Simulation summary

crystal & case & theory & remark & work function of the bare surface [eV] \\
\hline
clean Ir(111) & ordered monolayer of the carboxylic acid C8H8O2 (R-COOH → RCOO* + ½ H2, R = benzyl), 4.49 molecules per nm², 2 per cell & optB88-vdW on rev-vdW-DF2 geometries & not checked against measurements; noisy by about 0.05 eV & 5.78 \\
clean Ti(0001) & ordered monolayer of the thiol C10H5F17S (R-SH → RS* + ½ H2, R = 1H,1H,2H,2H-perfluorodecyl), 2.69 molecules per nm², 1 per cell & BEEF-vdW on rev-vdW-DF2 geometries & not checked against measurements; r2SCAN+rVV10's magnetism here may be an artefact & 4.53 \\
clean Co(0001) & ordered monolayer of the carboxylic acid C13H10O2 (R-COOH → RCOO* + ½ H2, R = biphenyl-4-yl), 4.76 molecules per nm², 2 per cell & optB88-vdW on rev-vdW-DF2 geometries & not checked against measurements; noisy by about 0.05 eV & 5.23 \\
clean Al(111) & ordered monolayer of the amine C10H6F17N (R-NH2 → RNH2*, R = 1H,1H,2H,2H-perfluorodecyl), 2.42 molecules per nm², 1 per cell & r2SCAN+rVV10 on rev-vdW-DF2 geometries & not checked against measurements & 4.16 \\